[DFT (PBEsol)] TlCdCrCl6 (P312): magnetic moment per atom = 0.33 μB per atom
[r²SCAN+D3(BJ)] F₃K₃O₃W (R3), Cl_O, 1 of 9 replaced (remark: doubtful: the result may have an error that comes from the set-up or the analysis): maximum site-projected spin moment = 0.424 μB
[DFT-LDA] (101̄0)-oriented AlF₆Ir surface (R3̄), film 7.1 angstroms in thickness: ionization energy = 7.05 eV
[HSE06 hybrid DFT] Cd₅Hg₃Te₈ (P4̄), S_Te (next to 2 Cd and 2 Hg), 12.5% S-doped: unit-cell parameter a = 6.483 Å, c-axis lattice parameter = 12.95 Å, mean distance between the dopant and its 4 nearest neighbours = 2.614 Å, ΔV_atom/V_atom = -3.768 %